Calculated properties

According to DFT-HSE06, Hf substituting for Y in CaYIn6 (P4/mmm) (1 in 4) (remark: doubtful: it includes the strain energy of another functional's geometry) has a substitution energy of 1.58 eV. At the HISS+SOC level, ordered Ga₀.₆Al₀.₄As₀.₆Sb₀.₄ (Cm, no. 8) shows a computed band gap of 1.62 eV. According to DFT-HSE06, a neutral Na-on-Be antisite in NaBeP (P63/mmc) (54-atom cell) has a computed widest band gap in the vicinity of the Fermi level of 1.181 eV, a computed energy of the lowest unoccupied state relative to the highest occupied state of 0.000 eV, a total magnetization of the cell of 1 μ_B and a largest local magnetic moment (spin contribution) of 0.118 μ_B. According to DFT-PBEsol, a (010) slab of NiSc₆Zn₅ (Cmmm, no. 65) (20.8 Å slab) has an electronic DOS in a window of about ±0.2 eV centered on the Fermi energy of 0.817 states/eV per atom. According to DFT-PBEsol, Pb substituting for In (site 1 of 3) in In3Ga4AlSb8 (Pm) (1 in 6) has a computed energy of the lowest unoccupied state relative to the highest occupied state of 0.000 eV. According to DFT-HSE06, a Pb-for-Sn substitution in CuPtSn₂Zn₃ (P6₃/mmc, no. 194) (substituted fraction x = 1/12) has an electronic DOS in a window of about ±0.4 eV centered on the Fermi energy of 0.221 states/eV per atom. At the DFT-HSE06 level, a (101̄0) slab of AgIr₂Mg₆ (P3̄m1, no. 164) (7.9 Å slab) shows a work function of 3.83 eV. At the DFT-HSE06 level, a Ge-for-C substitution (site 2 of 3) in C₅NbSi₄ (I4̄m2, no. 119) (substituted fraction x = 1/25) (remark: doubtful: it includes the strain energy of another functional's geometry) shows a substitution energy of 3.84 eV. At the DFT-HSE06 level, AgPdRh (P2/m, no. 10) shows an electronic DOS in a window of about ±0.4 eV centered on the Fermi energy of 0.780 states/eV per atom. At the DFT-PBEsol level, a (100) slab of AsGa₃P₂ (C2/m, no. 12) (11.8 Å slab) shows a computed band gap of 0.63 eV. According to DFT-HSE06, a (110) slab of Sb₂SiZn (I4̄2d, no. 122) (6.4 Å slab) has a computed band gap of 0.31 eV. According to EV93, an As-for-O substitution in zircon GdO₄V (substituted fraction x = 1/24) has a total magnetization of the cell of 43 μ_B and a largest local magnetic moment (spin contribution) of 6.758 μ_B. At the DFT-PBEsol level, MgScIrNi (F-43m) shows a C44 of 80.00 GPa, a Poisson's ratio (Hill) of 0.341, a polycrystalline longitudinal sound velocity of 4.786 km s⁻¹, a transverse wave speed c_T in a polycrystalline solid of 2.351 km s⁻¹ and a Debye temperature (elastic) of 318.9 K. At the DFT-HSE06 level, an Au-for-Rh substitution in RhTi₂ (I4/mmm, no. 139) (substituted fraction x = 1/9) shows an electronic DOS in a window of about ±0.4 eV centered on the Fermi energy of 0.393 states/eV per atom. According to DFT-r2SCAN, AlRu₂W (P4/mmm, no. 123) has a volume of 14.0 Å³/atom. According to r2SCAN+D3(BJ), a neutral K-on-Rb antisite defect in KNbO₄Rb₂ (I4̄2m, no. 121) (40-atom cell, chemical potentials of the pure elements) has an E_form of -0.11 eV. At the MACE-MPA-0 (machine-learned potential) level, an As-for-Te substitution (site 2 of 5) in ordered PbSn₄Se₂.₅Te₂.₅ (P1, no. 1) (substituted fraction x = 1/10) shows a substitution energy of 0.63 eV. At the DFT-HSE06 level, N substituting for O (site 2 of 3) in Sn5O6 (P21/c) (1 in 24) shows a computed widest band gap in the vicinity of the Fermi level of 1.741 eV and a computed energy of the lowest unoccupied state relative to the highest occupied state of 0.000 eV. According to PET-OMat-S (machine-learned potential), the (11-20) surface of CsHgInCl6 (P312) (13.5 Å film) has a surface energy per unit area of 0.06 J m⁻². According to DFT-r2SCAN, a S-for-Se substitution in Ge₃SeTe₂ (P3m1, no. 156) (substituted fraction x = 1/4) has a substitution energy of 0.10 eV. According to PET-MAD-S 1.6 (machine-learned potential), ordered Cs₂MgPbAs₁.₅P₀.₅ (Fmm2, no. 42) has a volume of 34.1 Å³/atom. At the DFT-PBEsol level, CuIrS2 (P21/m) (remark: doubtful) shows a hole effective mass (harmonic mean over directions) of 0.782 mₑ. According to DFT-PBEsol, a neutral Y vacancy (site 3 of 3) in Ag₄CaY₃ (P4/mmm, no. 123) (32 atoms per supercell) has an electronic DOS in a window of about ±0.4 eV centered on the Fermi energy of 0.748 states/eV per atom. At the DFT-r2SCAN level, a Nb-for-Ta substitution in Mo₅Ta₄ (I4/mmm, no. 139) (substituted fraction x = 1/12) shows a lattice parameter a of 9.665 angstrom, a unit-cell parameter c of 3.199 angstrom, a mean dopant-site bond length (CN = 14) of 2.987 angstrom and a relative variation of the volume per atom of 0.010 %. According to BEEF-vdW, a (101̄0) slab of Ca₃In₃PdSn₂ (P6̄2m, no. 189) (6.5 Å slab) has an electronic DOS in a window of about ±0.2 eV centered on the Fermi energy of 0.912 states/eV per atom. At the DFT-PBEsol level, an Al-for-Ge substitution in ordered Sn₀.₄Ge₀.₂Si₀.₄ (C2/m, no. 12) (substituted fraction x = 1/6) shows a lattice parameter a of 7.187 angstrom, a cell length b of 4.153 angstrom, a unit-cell parameter c of 17.57 angstrom, a mean dopant-site bond length (CN = 4) of 2.553 angstrom and a relative variation of the volume per atom of 0.166 %. At the DFT-r2SCAN level, a free-standing 2D crystal of BrCaO shows an ionization energy of 7.80 eV. At the mBEEF level, a Cd-for-Al substitution in B2 AlPd (Pm3̄m, no. 221) (substituted fraction x = 1/16) shows an electronic DOS in a window of about ±0.4 eV centered on the Fermi energy of 0.312 states/eV per atom. At the DFT-r2SCAN level, H₂NiC₂N₄ (Pnnm, no. 58) shows a largest local magnetic moment (spin contribution) of 1.628 μ_B. At the DFT-r2SCAN level, a neutral Al vacancy (site 4 of 4) in Ag₂Al₄MoNb (Pmm2, no. 25) (32-atom cell, chemical potentials of the pure elements) shows an E_form of 2.92 eV. At the BEEF-vdW level, a Cd-for-Sn substitution in 4H-S₂Sn (P6₃mc, no. 186) (substituted fraction x = 1/18) shows a substitution energy of 2.10 eV. According to DFT-PBEsol, a slab model of the (101) surface of Mn₃N₂ (around 11 angstroms thick, outermost manganese swapped out for cadmium) has a mean nearest-neighbor separation of 1.945 angstrom, a height difference Δz between the highest and lowest atoms of 12.25 angstrom and a minimum distance d_min from a substitution site to any atom in the rest of the slab of 2.786 angstrom.